Calculated properties

We ran DFT (LDA) on Pd3Ta(100) surface (space group Pmmn) (slab thickness = 11.3 Å) and found that its density of states within about 0.2 eV of the Fermi level is 0.540 states/eV per atom. When Sn6Mg5Ca(010) surface (space group C2/m) (slab thickness = 21.5 Å) is calculated with DFT (r2SCAN), the mean distance to the nearest neighbour is 3.108 Å, the distance between the film's outermost nuclei is 19.35 Å and the shortest distance between two atoms is 3.055 Å. We ran DFT (LDA) on a neutral indium vacancy defect (VIn) (site 4 of 4) in In6NP4As (space group R3) (24-atom simulation cell, with respect to the elemental phases) (remark: doubtful: it includes the strain energy of another functional's geometry) and found that its formation energy is 4.3 eV. We ran optB88-vdW on Nb3Co2RuSi3 (space group Amm2) and found that its density of states within about 0.4 eV of the Fermi level is 0.837 states/eV per atom and its largest spin moment on one atom is 0.000 μB. When AlRh2Sc3 (space group P4/mmm) is calculated with PET-OMAD-S (machine-learned potential), the shear modulus (Hill average) is 36.40 GPa, the Young's modulus (Hill average) is 98.32 GPa, the elastic constant C11 is 134.7 GPa, the elastic constant C12 is 114.1 GPa, the elastic constant C13 is 89.20 GPa and the elastic constant C33 is 136.0 GPa. We ran DFT (r2SCAN) on tin at the aluminum position (SnAl) in ordered Ga0.8Al0.2As0.8Sb0.2 (space group R3m) (sublattice concentration 1/4) and found that its lattice constant a is 4.120 Å, its lattice constant c is 49.90 Å, its mean distance from the doped site to its 4 nearest neighbours is 2.646 Å and its change in volume per atom is 2.019 %. We ran DFT-PBEsol on germanium at the aluminum position (GeAl) (next to 8 Al and 4 Cu) in Al7Cu (space group Cm) (sublattice concentration 1/42) and found that its substitution energy is 0.3 eV. When Zn4LaMg2(100) surface (space group I4/mmm) (slab thickness = 6.9 Å) is calculated with optB88-vdW, the surface energy is 1.4 J/m². We ran DFT (r2SCAN) on calcium at the palladium position (CaPd) in PdTa (space group P4/nmm) (sublattice concentration 1/16) and found that its density of states within about 0.4 eV of the Fermi level is 0.690 states/eV per atom. We ran rev-vdW-DF2 on beta-W(110) surface (slab thickness = 15.1 Å) and found that its theoretical band gap is 0.0 eV. In experiments on bulk W (β, Pm-3n), the band gap is 0 eV (a metal, no gap). When gold at the palladium position (AuPd) in Al2CuPd (space group Fm-3m) (sublattice concentration 1/8) is calculated with rMS-RPBEl (remark: doubtful: it includes the strain energy of another functional's geometry), the substitution energy is 1.2 eV. We ran hybrid DFT (HSE06) on Ir2Ti3Ge3(10-10) surface (space group P-62m) (slab thickness = 12.2 Å) and found that its work function is 4.7 eV. We ran DFT (LDA) on a neutral gallium vacancy defect (VGa) (site 1 of 3) in Ga3Ba2Si (space group P-6m2) (24-atom simulation cell) and found that its density of states within about 0.4 eV of the Fermi level is 0.560 states/eV per atom. We ran r2SCAN+rVV10 on PtNb2Te6 (space group C2/m) and found that its lattice constant a is 13.73 Å, its lattice constant b is 3.582 Å, its lattice constant c is 11.27 Å, its density is 7.747 g/cm³, its mean distance to the nearest neighbour is 2.715 Å and its β of the conventional cell is 117.5 °. When the (010) surface of Mn2Co3Si (space group Cmmm) (6.0 Å film) is calculated with DFT-PBEsol, the magnetic moment is 1.4 μB per atom. We ran DFT (r2SCAN) on phosphorus at the sulfur position (P(S)) (3-fold site) in a sheet of V2Pd3S8 (dopant: P, 3.12%) (remark: doubtful: the cells may differ in a second way, such as a distortion that only some of them made, so their differences needn't come from the stated change) and found that its net spin moment of the cell is 1 μB. When ordered Mg0.25Hg0.5Zn0.25Te (space group Cm) is calculated with DFT-PBEsol, the volume is 33 Å³ per atom. When carbon at the nitrogen position (CN) (site 2 of 8) in ordered In0.125Al0.875N (space group Pm) (sublattice concentration 1/16) is calculated with DFT (r2SCAN), the net spin moment of the cell is 1 μB and the largest spin moment on one atom is 0.438 μB. We ran DFT-PBEsol on AlFe3(100) surface (space group I4/mmm) (slab thickness = 10.0 Å) and found that its work function is 4.8 eV. We ran DFT-PBEsol on Cu9YMg2 (space group R-3m) and found that its density of states within about 0.4 eV of the Fermi level is 0.437 states/eV per atom, its shear modulus (Hill average) is 48.83 GPa, its Young's modulus (Hill average) is 128.4 GPa, its elastic constant C11 is 183.3 GPa, its elastic constant C12 is 82.38 GPa and its elastic constant C13 is 77.29 GPa. When antimony at the tellurium position (SbTe) in HgRbCsTe (space group F-43m) (sublattice concentration 1/8) is calculated with PET-OMat-S (machine-learned potential), the substitution energy is 2.1 eV. We ran HSE03 on the (100) surface of CaAuZn3 (space group I4mm) (8.1 Å film) and found that its theoretical band gap is 0.0 eV. We ran PET-OMat-S (machine-learned potential) on In4PdSr (space group Cmcm) and found that its volume is 25 Å³ per atom. When a neutral Sc interstitial in ScAlGe (space group P4/nmm) (24-atom cell, from the pure elements) is calculated with hybrid DFT (HSE06) (remark: doubtful: it includes the strain energy of another functional's geometry), the formation energy is 5.0 eV. We ran r2SCAN+rVV10 on Co8NbMg3 (space group P3m1) and found that its density of states within about 0.4 eV of the Fermi level is 0.847 states/eV per atom, its spin polarisation near the Fermi level is -49.04 % and its largest spin moment on one atom is 1.854 μB. When Mo9NiSi6 (space group C2) is calculated with LDA (VWN), the density of states within about 0.4 eV of the Fermi level is 0.629 states/eV per atom. When the (100) surface of Mg4Pt2Ga3 (space group C2/m) (13.6 Å film) is calculated with hybrid DFT (HSE06), the work function is 3.1 eV. When ZnRbP (space group P6_3/mmc) is calculated with PBEsol+U, the hole mass (harmonic mean over directions) is 0.193 m_e. We ran WC on the (11-20) surface of Ge2Te3 (space group R-3m) (4.1 Å film) (remark: doubtful: it includes the strain energy of another functional's geometry) and found that its surface energy is 0.3 J/m². When oxygen at the fluorine position (OF) (6-fold site) in Na2CsF3 (space group Immm) (sublattice concentration 1/15) is calculated with SevenNet-0 (machine-learned potential), the substitution energy is 4.2 eV. When Sc5Zr3Mg6 (space group Amm2) is calculated with SOGGA11, the formation energy is 0.0 eV per atom. When CuPdHf(100) surface (space group I4mm) (slab thickness = 8.4 Å) is calculated with DFT (r2SCAN), the surface energy is 2.4 J/m².